According to PET-MAD-S 1.6 (machine-learned potential), Mg4GaSn (P4/mmm) has an elastic tensor component C44 of 33.12 GPa, a Poisson's ratio (Voigt–Reuss–Hill average) of 0.218, a longitudinal sound speed in the polycrystalline material of 5.067 km s⁻¹, a speed of sound (shear waves, polycrystal) of 3.042 km s⁻¹ and a ΘD (elastic) of 347.0 K. According to BEEF-vdW, Cs2AgAuTe2 (P-6m2) has an elastic tensor component C44 of 9.30 GPa, a Poisson's ratio (Voigt–Reuss–Hill average) of 0.264, a longitudinal sound speed in the polycrystalline material of 2.534 km s⁻¹, a speed of sound (shear waves, polycrystal) of 1.435 km s⁻¹ and a ΘD (elastic) of 139.1 K. At the PET-MAD-S 1.6 (machine-learned potential) level, Ta4AuSiC2 (P-6m2) shows an elastic tensor component C44 of 110.8 GPa, a Poisson's ratio (Voigt–Reuss–Hill average) of 0.318, a longitudinal sound speed in the polycrystalline material of 4.766 km s⁻¹, a speed of sound (shear waves, polycrystal) of 2.462 km s⁻¹ and a ΘD (elastic) of 339.6 K. At the MACE-MPA-0 (machine-learned potential) level, Pd9InSb2 (P-3m1) shows an elastic tensor component C44 of 38.63 GPa, a Poisson's ratio (Voigt–Reuss–Hill average) of 0.356, a longitudinal sound speed in the polycrystalline material of 4.276 km s⁻¹, a speed of sound (shear waves, polycrystal) of 2.020 km s⁻¹ and a ΘD (elastic) of 264.7 K. At the DFT (PBEsol) level, Ba3Au2Cd2As4 (P-3m1) shows an elastic tensor component C44 of 27.15 GPa, a Poisson's ratio (Voigt–Reuss–Hill average) of 0.264, a longitudinal sound speed in the polycrystalline material of 3.604 km s⁻¹, a speed of sound (shear waves, polycrystal) of 2.040 km s⁻¹ and a ΘD (elastic) of 226.3 K. According to PET-OMAD-S (machine-learned potential), Sc3Rh2In3 (P-62m) has an elastic tensor component C44 of 59.67 GPa, a Poisson's ratio (Voigt–Reuss–Hill average) of 0.279, a longitudinal sound speed in the polycrystalline material of 4.719 km s⁻¹, a speed of sound (shear waves, polycrystal) of 2.611 km s⁻¹ and a ΘD (elastic) of 323.5 K. According to DFT (PBEsol), B2Al4AsSb5 (P3m1) has an elastic tensor component C44 of 31.66 GPa, a Poisson's ratio (Voigt–Reuss–Hill average) of 0.270, a calculated Vickers hardness (empirical relation) of 5.319 GPa, a longitudinal sound speed in the polycrystalline material of 4.910 km s⁻¹, a speed of sound (shear waves, polycrystal) of 2.757 km s⁻¹ and a ΘD (elastic) of 315.4 K. According to MACE-MPA-0 (machine-learned potential), D022 MoNi3 (I4/mmm) has an elastic tensor component C44 of 136.8 GPa, a Poisson's ratio (Voigt–Reuss–Hill average) of 0.319, a longitudinal sound speed in the polycrystalline material of 6.470 km s⁻¹, a speed of sound (shear waves, polycrystal) of 3.334 km s⁻¹ and a ΘD (elastic) of 485.4 K. According to PET-OMAD-S (machine-learned potential), ordered Ga0.2Al0.8As0.6P0.4 (R3m) has an elastic tensor component C44 of 33.01 GPa, a Poisson's ratio (Voigt–Reuss–Hill average) of 0.277, a calculated Vickers hardness (empirical relation) of 5.731 GPa, a longitudinal sound speed in the polycrystalline material of 5.899 km s⁻¹, a speed of sound (shear waves, polycrystal) of 3.278 km s⁻¹ and a ΘD (elastic) of 388.9 K. According to MACE-MPA-0 (machine-learned potential), ZrPd2Ag (I4/mmm) has an elastic tensor component C44 of 88.00 GPa, a Poisson's ratio (Voigt–Reuss–Hill average) of 0.330, a longitudinal sound speed in the polycrystalline material of 4.788 km s⁻¹, a speed of sound (shear waves, polycrystal) of 2.411 km s⁻¹ and a ΘD (elastic) of 312.4 K. At the PET-OMat-S (machine-learned potential) level, V3Zn (P4/mmm) shows an elastic tensor component C44 of 45.12 GPa, a Poisson's ratio (Voigt–Reuss–Hill average) of 0.348, a longitudinal sound speed in the polycrystalline material of 5.729 km s⁻¹, a speed of sound (shear waves, polycrystal) of 2.766 km s⁻¹ and a ΘD (elastic) of 386.5 K. According to N12, Ti2AlAg (P4/mmm) has an elastic tensor component C44 of 94.47 GPa.